Calculated properties

[HSE06] wurtzite aluminum nitride (P63mc, hexagonal), nearest-neighbor Y_Al–V_Al pair, charge -2, spin 1/2, about Cs symmetry, nucleus: N with 4 Al at 1.87 to 2.23 Å, 2.82 Å from the atom with the most spin: net p spin on the atom (in its PAW sphere) = 0.042 electrons
[B2GP-PLYP-D3(BJ)//ωB97X-D3(BJ)] gaseous Co(EtCp)(OH), name: (ethylcyclopentadienyl)(hydroxo)cobalt (remark: not checked against measurements): vertical ionization energy = 8.14 eV, vertical electron affinity = 1.17 eV, adiabatic electron affinity = 1.40 eV, anion vertical detachment energy = 1.46 eV
[PBEsol] Nb at the Cu(111)/Ru(0001) coincidence interface, one solute atom per 0.72 nm², matched at 13:12 surface cells, rotated by 16.1°, Ru strained by -2.7% and -2.7% (remark: not checked against measurements; an idealized interface, with no sites tried inside the Ru): segregation energy from a substitutional site in bulk Cu (negative if bound) (most stable site) = -1.29 eV
[r2SCAN+rVV10] layered hexagonal Al0.67Sc0.33N alloyed with Y (16.7% of the cation sublattice), flat layers imposed, clamped to the wurtzite phase's (0001) plane at +3% biaxial strain, one quasi-random Al24Sc16Y8N48 cell (remark: not checked against measurements): lattice constant a = 3.506 Å, lattice constant c = 4.515 Å
[DD-PBE0 on HSE06 geometries] orthorhombic HfO2 (hafnium dioxide) (Pca21, orthorhombic), nearest-neighbor F_O–Sr_Hf pair, charge 0, spin 1/2, on the O site with 3 Hf at a mean 2.10 Å, about C1 symmetry, nucleus: Hf with 7 O at 2.02 to 2.27 Å, 2.08 Å from the atom with the most spin (remark: this charge is never the stable one; the electron may be partly the host's own): net spin on the atom (in its Voronoi cell) = -0.013 electrons
[r2SCAN ΔSCF on r2SCAN+rVV10 geometries] bare RuAl(110) surface, C atom (bonded to H and 2 C, and to Al and Ru of the surface; one of 2 alike) of intact adsorbed (benzene)(1,3-cyclohexadiene)ruthenium, coverage 1.00 per nm² (remark: its lab check passed, but had no case like this; partly dissociated, with a bond stretched by over 18%; at best metastable, as a reacted form is lower): core-level C 1s binding energy (from the Fermi level, calibrated to one measured line) = 284.52 eV
[r2SCAN] cubic BN (F-43m) doped with Cd on 1.56% of the B sites (1.3×10²¹ cm⁻³), periodic array of neutral dopants, at the undoped r2SCAN lattice, no spin-orbit coupling (remark: not checked against measurements): band velocity relative to the undoped band's (corrected for the array's band folding, valence band, at the level that one hole per dopant would reach) = 0.88, spectral weight kept by the unfolded band (valence band, at the level that one hole per dopant would reach) = 75 %, share of the band on Cd (valence band, at the level that one hole per dopant would reach) = 2.3 %, share of the band on the replaced atom before doping (valence band, at the level that one hole per dopant would reach) = 0.2 %
[r2SCAN-D4//ωB97X-D3(BJ) (ωB97X-V for some structures)] pre-reactive complex for gas-phase ligand exchange between ReCl5 and SiH2I2 to form ReCl4I and SiH2ClI, triplet (remark: not checked against measurements; strong spin-orbit coupling is left out): enthalpy at 298 K relative to the separated reactants = -12.2 kJ/mol
[PBE0-D3(BJ)/SMD//B3LYP-D4] aqueous cleavage of the Hf-O bond of Hf(OH)3-OZr(OH)3 (a cluster model of doped or mixed HfO2) by water, 3 further explicit waters, in pure water, hydrolysis (remark: this method missed its lab check; the metal has fewer neighbors than in many solids, so may react far more easily than its film; the metal may hold too few waters; ωB97M-V's barriers on metals are below measured ones; forms with a further bridge, which can be much lower, were left out): Gibbs energy barrier at 25 °C (largest rise from the reactants or any minimum reached first) = 47.6 kJ/mol, log10 of the Eyring rate per bond in s⁻¹ (25 °C, in pure water) = 4.5
[PBEsol] Ru-for-Cu substitution at the (112)[1-10] symmetric tilt grain boundary in the θ phase CuAl2, one solute atom per 0.83 nm² (remark: not checked against measurements): segregation energy from a substitutional site in bulk CuAl2 (negative if bound) (most stable site) = -0.84 eV
[harmonic transition-state theory on rev-vdW-DF2] dissociation of adsorbed CH3 into adsorbed CH2 and H on Ru(10-15) with 7.4 preadsorbed CH3 per nm², 1.35 nm² cell (remark: this method missed its lab check on clean surfaces' barriers): log10 of the forward rate constant in s⁻¹ (200 °C) = 9.9, log10 of the forward rate constant in s⁻¹ (300 °C) = 10.4, log10 of the forward rate constant in s⁻¹ (400 °C) = 10.8, log10 of the backward rate constant in s⁻¹ (300 °C, per site at unit coverages) = 7.4
[LAK on r2SCAN geometries] amorphous ternary oxide containing indium and zinc in a mole ratio of 1 to 2, In atom (bonded to 5 O; 2.98 Å from the defect) at an O vacancy holding one H (charge -1; as H on metal; the missing O was bonded to 5 Zn; nearest metals Zn at 1.8 Å, Zn at 1.9 Å, Zn at 2.1 Å, Zn at 2.2 Å and Zn at 2.3 Å) (remark: such values missed their lab check, which had only other elements; a learned potential made the glass; it may ionize in a larger cell; metals trap two of the electrons, and in HSE06 such forms are almost never as stable as charge +1; the sign means little, as η is near 1): quadrupole coupling C_Q of ¹¹⁵In = -115 MHz
[r2SCAN-D4//ωB97X-D3(BJ)] the gas-phase addition Mo((CH3)3CN)2Cl2 + SiH4 → Mo((CH3)3CNH)((CH3)3CN)(SiH3)Cl2 (remark: not checked against measurements): reaction enthalpy at 298 K = 1.4 kJ/mol
[r2SCAN] diffusion of Si along the coincidence interface between Rh(111) and N-terminated TiN(111), matched at 16:13 surface cells, rotated by 13.9°, TiN strained by -0.4% and -0.4% (remark: this method missed its lab check; an idealized interface): segregation energy from its most stable site in bulk Rh (negative if bound) = -0.26 eV
[G0W0@ωB97X-D3(BJ)//ωB97X-D3(BJ)] gaseous W(NtBu)2(NMe2), name: bis(tert-butylimido)(dimethylamido)tungsten (remark: not checked against measurements): binding energy of occupied level 7 (counted from the highest, with levels of like energy grouped) = 12.0 eV, binding energy of occupied level 8 (counted from the highest, with levels of like energy grouped) = 12.3 eV, binding energy of occupied level 9 (counted from the highest, with levels of like energy grouped) = 12.7 eV, binding energy of occupied level 10 (counted from the highest, with levels of like energy grouped) = 12.9 eV, binding energy of occupied level 11 (counted from the highest, with levels of like energy grouped) = 13.3 eV, binding energy of occupied level 12 (counted from the highest, with levels of like energy grouped) = 13.7 eV
[r2SCAN with HSE06 band edges] monoclinic zirconium oxide (P21/c, monoclinic), W_Zr, in the growth that favours it most, with chemical potentials relative to the elements of 0 eV for W and -4.94 eV for Zr (remark: an unsure finite-size correction; not checked against measurements): formation energy with Fermi level at valence band top (charge -4) = 21.03 eV
[r2SCAN+rVV10] a-GeSe, one H2 molecule, at one cell's lowest site, centred 3.35 Å from the nearest atom of the undisturbed glass, closest contact H to Se 3.09 Å, at rest (remark: a learned potential made the glass): harmonic wavenumber of the guest with the glass held still (highest mode) = 4330 cm-1, harmonic wavenumber of the guest with the glass held still (2nd highest mode) = 240 cm-1, harmonic wavenumber of the guest with the glass held still (3rd highest mode) = 190 cm-1, harmonic wavenumber of the guest with the glass held still (4th highest mode) = 140 cm-1
[PBEsol] Mg on Si sites at the (211) twin boundary in C11b WSi2, one solute atom per 0.85 nm² (remark: not checked against measurements): Rice-Wang change in the work of separation per solute atom (negative if embrittling) (solute at its most stable site on either fracture surface) = 0.50 eV
[transition-state theory with Eckart tunneling on r2SCAN-D4//ωB97X-D3(BJ)] protolysis reaction Ga(CH3)3(g) + HN(CH3)2(g) → Ga(N(CH3)2)(CH3)2(g) + CH4(g) (remark: the same calculation in ωB97M-V missed its lab check on rates): log10 of the rate constant in cm³ molecule⁻¹ s⁻¹ (100 °C, high-pressure limit) = -19.5, log10 of the rate constant in cm³ molecule⁻¹ s⁻¹ (200 °C, high-pressure limit) = -18.5, log10 of the rate constant in cm³ molecule⁻¹ s⁻¹ (300 °C, high-pressure limit) = -17.8, log10 of the rate constant in cm³ molecule⁻¹ s⁻¹ (400 °C, high-pressure limit) = -17.3
[r2SCAN] Al3Zr (I4/mmm), free-standing 2 nm thick (101) film, D023 structure, 41 atomic layers, both faces Al-terminated and cut 0.49 Å above the next Al layer: relaxed interlayer spacing (layers 1 and 2 from the top) = 0.572 Å, relaxed interlayer spacing (layers 2 and 3 from the top) = 0.512 Å, relaxed interlayer spacing (layers 3 and 4 from the top) = 0.325 Å
[PBEsol on r2SCAN geometries] hexagonal MoC (molybdenum monocarbide) (P-6m2, hexagonal), vacancy-mediated migration of W, on Mo's site, paired with a vacancy of Mo, rich limits set by the pure elements or spontaneous vacancies, ignoring other compounds (remark: the same calculation in r2SCAN missed its lab check; diffusion in real samples may be far faster): activation energy of diffusion with equilibrium vacancies (Mo-rich) = 9.79 eV, activation energy of diffusion with equilibrium vacancies (C-rich) = 9.34 eV
[r2SCAN on r2SCAN+rVV10 geometries] (101) surface of α-cristobalite SiO2 with a single-silanol density of 4.9 nm⁻², C atom (in C5HCuF6O2; bonded to H and 2 C) of the adsorbed product of the step O-H* + Cu(hfac)2 → O-Cu(hfac)* + Hhfac, coverage 0.61 per nm² (remark: the product may have lower forms): Bader charge of C (ground state) = 0.15 e, Bader charge of C (with the core hole, counting its charge) = -1.25 e, adsorbate's gain of Bader electrons with the core hole (which overstates the charge transfer) = 0.23
[r2SCAN on HSE06 geometries] hexagonal gallium(III) nitride, nearest-neighbor Fe_Ga–Zn_Ga pair, charge 0, spin 2, about C1 symmetry, nucleus: Ga with 4 N at 1.94 to 1.97 Å, 3.2 Å from the atom with the most spin: quadrupole coupling eQVzz/h of ⁶⁹Ga = 11.3 MHz, net spin on the atom (in its Voronoi cell) = 0.016 electrons
[r2SCAN on HSE06 geometries] zinc-blende SiGe (F-43m), B on Ge's site next to interstitial F, an ordered alloy, charge -1, spin 1/2, about Cs symmetry, nucleus: Si with 4 Ge at 2.38 to 2.40 Å, 5.54 Å from the atom with the most spin, mean of 2 alike (remark: this charge is never the stable one; probably depends on the cell's size; the isotropic part lacks core polarization): isotropic ²⁹Si hyperfine coupling a = -30.3 MHz, axial ²⁹Si hyperfine coupling b (A∥ = a + 2b) = -2.24 MHz